We ran HSE06-D3(BJ)//r2SCAN+rVV10 with a ωB97M-V cluster correction on the reaction Ta-N-H* + TiCl4 → Ta-N-TiCl3* + HCl (next cycle's ligand exchange; following N-H* + TaCl5 → N-TaCl4* + HCl and then N-TaCl4* + NH3 → N-TaCl3(NH2)* + HCl and then N-TaCl3(NH2)* + NH3 → N-TaCl2(NH2)2* + HCl and then N-TaCl2(NH2)2* + NH3 → N-TaCl(NH2)3* + HCl and then N-TaCl(NH2)3* + NH3 → N-Ta(NH2)4* + HCl; the grafted Ta is bonded to one NH of the surface) on β-Si3N4(0001) surface with 6.0 NH2/nm² and 6.0 NH/nm² (cell area 1.50 nm²) (remark: r2SCAN+rVV10 missed its lab check on barriers; a higher saddle may lie on the way; the saddle covers only a later part of the step) and found that its activation energy measured from the first image of the path is 1.49 eV, its transition-state energy relative to the separated reactants is -0.85 eV and its effective barrier with desorption included (largest climb from any state to a later one along the reaction path) is 1.62 eV.

We ran HSE06-D3(BJ)//r2SCAN+rVV10 with a ωB97M-V cluster correction on the etch step (*Ge)2(*GeH)Ge(NH2) + H2O(g) → (*Ge)2Ge(NH2)(OH) + *GeH2 (H2O breaking the Ge-Ge dimer bond) on (2×1)-reconstructed Ge(100) surface with each dimer atom capped by a single H (cell area 1.28 nm²) (remark: r2SCAN+rVV10 missed its lab check on barriers) and found that its intrinsic activation barrier (referenced to the adsorbed reactants) is 1.36 eV, its transition-state energy relative to the separated reactants is 0.96 eV and its activation energy of the reverse reaction is 1.16 eV.

When the reaction I* + H* → HI(g) (recombinative desorption) at two neighbouring top atoms (Ge-I and Ge-H) on H-covered Si(111) surface, apart from the reacting sites (1.15 nm² supercell) is calculated with r2SCAN+rVV10 (remark: this method missed its lab check on barriers; no saddle was found), the barrier height is 2.81 eV.

We ran HSE06-D3(BJ)//r2SCAN+rVV10 on the reaction O-H* + SiH3(NiPr2) → O-SiH3* + HNiPr2 (first ligand exchange) on dried amorphous SiO2, with strained, exposed Si and 1.4 free OH per nm² (cell area 1.45 nm²) (remark: r2SCAN+rVV10 missed its lab check on barriers; a more strongly bound state lies off this path; may bind too strongly, as part of the slab is held; one patch of a glass that a learned potential made; the gas binds more strongly elsewhere, from where a barrier would be higher) and found that its transition-state energy above the adsorbed reactants is 0.28 eV.

We ran HSE06-D3(BJ)//r2SCAN+rVV10 with a ωB97M-V cluster correction on the reaction Si4H10(g) → Si2H5* + Si2H5* (dissociative adsorption) at the two atoms of one dimer (bare Si and bare Si) on otherwise H-covered Si(001)-2×1 (2.36 nm² cell) (remark: r2SCAN+rVV10 missed its lab check on barriers; a lower path may exist) and found that its transition-state energy relative to the adsorbed state is 0.77 eV, its transition-state energy relative to the separated reactants is -0.18 eV, its reverse reaction barrier is 2.86 eV and its overall activation energy, largest rise from any state to a later one is 0.77 eV.

When the reaction Si-H* + SiH3(NiPr2) → Si-SiH3* + HNiPr2 (ligand exchange on a hydrogen-ended surface) on 4H-SiC(0001), with one H on each top Si atom (0.98 nm² cell) is calculated with HSE06-D3(BJ)//r2SCAN+rVV10 with a ωB97M-V cluster correction (remark: not checked against measurements; a lower path may exist; on the hexagonally stacked one of this polytype's two terraces), the E_a as the largest rise from a minimum to a saddle point is 2.11 eV, the transition-state energy relative to the separated reactants is 1.56 eV, the reverse-direction barrier height, max rise from a minimum to a saddle is 1.68 eV and the effective barrier with desorption included (largest climb from any state to a later one along the reaction path) is 2.11 eV.

When the reaction NH2(g) + H* → NH3(g) (abstraction by a radical) at a surface C atom on H/diamond(001)-(2×1) (1.01 nm² supercell) is calculated with rev-vdW-DF2//r2SCAN+rVV10 (remark: r2SCAN+rVV10 missed its lab check on barriers), the transition-state energy relative to the adsorbed state is 0.06 eV, the transition-state energy relative to the separated reactants is -0.13 eV, the barrier for the back reaction of the adsorbed products is 0.39 eV and the overall reaction barrier, maximum energy rise from any state to a subsequent state, including product desorption is 0.23 eV.

We ran ωB97M-V//r2SCAN+rVV10 on the ligand transfer F* + AlCl2(CH3) → Cl* + AlFCl(CH3), which hands Cl to a top Al atom (originally bonded to 2 O and 2 F) on am-Al2O3 with 7.2 F per nm² of surface (1.11 nm² supercell) (remark: r2SCAN+rVV10 missed its lab check on barriers; a higher saddle may lie on the way; one patch of a glass that a learned potential made; the surface is metastable, as it has a lower form) and found that its ΔE‡ relative to the adsorbed state is 0.62 eV, its transition-state energy relative to the separated reactants is -1.30 eV, its E_TS − E_products(ads) is 0.17 eV and its overall activation energy with desorption included, taken as the largest climb from any state to a later one is 1.89 eV.